In the lab, BeCl2 (phase not stated) shows a formation enthalpy of -512 kJ/mol, or -1.77 eV/atom (standard enthalpy, from Born-Haber cycle data). DFT (PBE) gives beryllium chloride in P3_121 a formation energy from the elements of -1.4 eV per atom.

DFT (PBE) predicts that NiCr2Se4 in Fd-3m (+1.5% uniaxial strain along [001], other dimensions held) (remark: doubtful) has a N(E) within ~0.4 eV of EF of 0.559 states/eV per atom, a spin polarization P close to the Fermi level of 57.85 %, a largest local magnetic moment (spin contribution) of 2.803 μ_B, an E_strain of 1.265 meV/atom and a uniaxial stress (+ tensile, − compressive) of 1.506 GPa.

DFT (PBE) predicts that BC2N in Pmm2 (-1.5% biaxial strain in the (100) plane) has a largest C–ligand distance in the first coordination shell of 1.568 angstrom and a strain perpendicular to the (100) plane of 0.272 %.

BLYP gives La3YO6 in Pm (-1.5% biaxial strain in the (001) plane, other dimensions held) an E_strain of 5.129 meV/atom and an average in-plane stress (tensile positive) of -3.419 GPa.

DFT (PBE) gives MnCoTi2O6 in R3 (remark: not the ground state) a largest local magnetic moment (spin contribution) of 3.912 μ_B.

DFT (PBE) predicts that RuFe in Cmmm (at 16 GPa) has an average volume per atom of 12 Å³ per atom.

When YSi (Cmcm) is measured, a = 4.25, c = 3.83 Å (on the paper's own axes). When unstrained YSi (Cmcm) is measured, the density is 4.515 g/cm³ (X-ray). DFT (PBE) predicts that CrB-type yttrium monosilicide in Cmcm (+1.2% biaxial strain in the (100) plane) has a length of lattice vector a of 4.247 angstrom, a cell parameter along the b axis of 10.69 angstrom, a c-axis lattice parameter of 3.883 angstrom, a density of 4.409 g/cm^3, a mean nearest-neighbor separation of 2.744 angstrom and a smallest first-neighbour distance of silicon of 2.528 angstrom.

DFT (PBE) predicts that V6Pt7Ga8Al8 in Fm-3m has an average volume per atom of 16 Å³ per atom.

LAK gives GeZrTi2O8 in Imm2 (on the lattice of HfZrTi2O8) an electron band mass of 0.98 m0.

r2SCAN meta-GGA predicts that GeSi11 in Pmm2 (remark: doubtful) has an electron band mass of 0.26 m0.

Experiment gives PbZrO3 (Pm-3m) a density of 7.9826 g/cm³ (cubic perovskite, 520 K, X-ray density from lattice constant) and a = 4.15 Å (cubic, 573 K). DFT (PBE) gives cubic PbZrO3 in Pm-3m a density of 7.840 g/cm^3, a mean nearest-neighbor separation of 2.267 angstrom, a length of lattice vector a of 4.186 angstrom and an avg. NN distance at the Zr site (6 neighbors) of 2.093 angstrom.

SevenNet-l3i5 (machine-learned potential) gives a sheet of Ti2S3Se a formation energy from the elements of -1.3 eV per atom.

PW91 predicts that a 2D sheet of iron(II) iodide (+2.4% biaxial strain in its plane) has a calculated energy band gap of 0.0 eV.

DFT-LDA gives ordered W0.5Mo0.5S2 in R3m (+3% biaxial strain in the (0001) plane) (remark: doubtful: the gap is so narrow that the bands may be inverted) an electron band mass of 0.58 m0.

MACE-MPA-0 (machine-learned potential) predicts that HfNbSe4 in P-4m2 has a wavenumber of the lowest-lying optical phonon at the Brillouin zone centre (negative if imaginary) of 38.65 cm⁻¹.

r2SCAN meta-GGA predicts that Cu4VO4 in P-1 has a magnetic moment per atom of 0.1 μB per atom.

PBE+U gives Pb3V4O13 in R3m a largest local magnetic moment (spin contribution) of 0.000 μ_B.

PET-OMAD-S (machine-learned potential) gives In3SbAs2 in P3m1 an average volume per atom of 30 Å³ per atom.

HSE06 hybrid DFT predicts that manganese(II) chloride in C2/m has a magnetic moment per atom of 0.0 μB per atom.

vdW-DF-cx gives HfCoNiSi2 in I-4m2 (+1% uniaxial strain along [110]) a magnetic moment per atom of 0.0 μB per atom.

DFT (PBEsol) gives cubic perovskite potassium niobate a calculated energy band gap of 1.5 eV.

DFT (PBE) predicts that BaTiO3 in Amm2 (+2% uniaxial strain along [010]) has an E_strain of 2.244 meV/atom and a uniaxial stress (+ tensile, − compressive) of 2.833 GPa.

DFT-LDA predicts that a 2D sheet of ReMoSe4 has a N(E) within ~0.2 eV of EF of 0.429 states/eV per atom.

DFT (PBEsol) gives MnFePd3Ni3 in P-4m2 (+1% biaxial strain in the (001) plane) an average volume per atom of 13 Å³ per atom.